Hf2C [P-3m1, No. 164] by HSE06 hybrid DFT => average DOS within approximately ±0.2 eV of the Fermi level 0.500 states/eV per atom, mean Fermi velocity ⟨v_F⟩ 4.222 10⁵ m/s
ordered Ta0.5Nb0.5AsO5 [Amm2, No. 38] by SevenNet-0 (machine-learned potential) (remark: without LO-TO splitting) => highest phonon wavenumber at q = 0 (without LO–TO splitting) 980 cm-1
Al7P2AsSb4 [R3m] by vdW-DF-C09 (remark: doubtful: it includes the strain energy of another functional's geometry) => ΔH_f -0.26 eV/atom
L11 AuCu by HSE06 hybrid DFT => average DOS within approximately ±0.2 eV of the Fermi level 0.245 states/eV per atom, mean Fermi velocity ⟨v_F⟩ 13.58 10⁵ m/s
VIr2Zn [P4/mmm, No. 123], +2% biaxial strain in the (001) plane by OFR2 => average DOS within approximately ±0.2 eV of the Fermi level 0.781 states/eV per atom, mean Fermi velocity ⟨v_F⟩ 4.531 10⁵ m/s, half-trace of the in-plane stress tensor (compression negative) 5.712 GPa
BaZnO2 (barium zincate) [Cmcm, No. 63], +1% biaxial strain in the (010) plane by PET-OMAD-S (machine-learned potential) => strain-induced change in total energy 1.375 meV atom⁻¹, half-trace of the in-plane stress tensor (compression negative) 1.476 GPa
CaGa2Si2 [P63/mmc, No. 194] by DFT (PBEsol) (remark: doubtful) => average DOS within approximately ±0.2 eV of the Fermi level 0.400 states/eV per atom
KGaSnS4 [I-4, No. 82] by DFT-LDA => calculated energy band gap 2.50 eV; vs expt.: KGaSnS4 (cubic, Pa-3): band gap 2.1 eV